Computed values

compound	symmetry	system	method	remark	result
gas-phase protolysis Ni(CH2CHCH2)Cp + CH3SH → Ni(CH2CHCH2)(CH3S) + CpH	-	-	ωB97X-D3(BJ)	-	S(TS) − S(separated reactants) at 298 K and 1 bar on the singlet spin surface -168.7 J/(mol K); ZPE(TS) − ΣZPE(isolated reactants) for the singlet path -4.1 kJ/mol
amorphous oxide of In and Zn in the atomic ratio 1:2	-	O atom (bonded to 1 In and 3 Zn; 3.18 Å from the defect) (the lower in coupling of 2 such) at an O vacancy holding one H (charge -1; as H on metal; the missing O was bonded to 3 In and 2 Zn; nearest metals In at 1.8 Å, Zn at 2.1 Å, In at 2.3 Å, In at 2.8 Å and Zn at 2.9 Å)	DFT (r2SCAN)	such values missed their lab check; a learned potential made the glass; it may ionize in a larger cell; metals trap two of the electrons, and in HSE06 such forms are almost never as stable as charge +1	¹⁷O QCC (C_Q) -2.05 MHz; asymmetry parameter η of the electric field gradient tensor 0.09
C dangling bond (backed by three Si, a C adatom over a second-layer C) with added H near the interface of nitrided SiO2 on the polar faces of 4H-SiC	-	0.4 Å into the amorphous SiO2 from interface 1, the Si face, (0001), of 4H-SiC against nitrided SiO2	HISS	one site in one model; a lower structure may be missing; the defect moves or rebonds away from this site; the same calculation in HSE06 missed its lab check	trap energy E_T − E_V for the +1/0 transition, with E_V of 4H-SiC 0.60 eV
Ge dangling-bond defect of the Ge_2O≡Ge type near the interface of SiO2 on Ge(001)	-	0.6 Å into the Ge from interface 1, total charge 0, reaction: Ge• + NH3 → Ge-NH2 + H	LC-ωPBE	one path at one site in one model; the bonds that change differ from those named; the released atom ends up bonded, not free; not checked against measurements	TS energy referenced to the separated reactants, neutral dangling bond and gas-phase NH3 1.82 eV; energy change from the isolated neutral dangling bond and gaseous NH3 to the final state 1.37 eV
self-trapped holes (a peroxide at charge +2) in amorphous InGaZnO4 (cooled at 270 K/ps)	-	on atoms within a few Å of an O site at the top of the valence band, originally bonded to Zn at 1.94 Å, Zn at 1.99 Å, Zn at 2.00 Å, In at 2.22 Å	HSE06 (relaxed in HSE06)	a learned potential made the glass; not checked against measurements, and a related check on crystals missed; one site in one model	(0/+2) thermodynamic transition level below the conduction band edge 1.32 eV; (0/+2) thermodynamic transition level above the valence band edge 1.33 eV
rutile SnO2, clean (110) surface	-	ordered monolayer of the carboxylic acid C7H5F9O2 (R-COOH → RCOO* + H*, R = 1H,1H,2H,2H-perfluorohexyl, H* on a surface anion)	rev-vdW-DF2	this kind of calculation missed its lab check; sensitive to the slab's thickness	most stable coverage by energy per molecule (among 1.86, 2.33 and 3.11) 1.86 molecules/nm²
dual cation-doped m-ZrO2 (P21/c) with La on 3.12% and Sc on 3.12% of cation sites and charge-compensating vacancies on 1.56% of O sites	-	stress-free, one quasi-random Zr30LaScO63 cell	r2SCAN+rVV10	not checked against measurements	smallest pseudocubic lattice constant 5.138 Å; intermediate-length cell edge in the pseudocubic setting 5.242 Å; longest edge of the pseudocubic cell 5.301 Å
AlCTa2	No. 194	potassium diffusion by exchange with a vacancy, on Al's site, paired with a vacancy of Al	DFT (r2SCAN)	this method missed its lab check	extrinsic diffusion activation energy (fixed vacancy concentration) 0.49 eV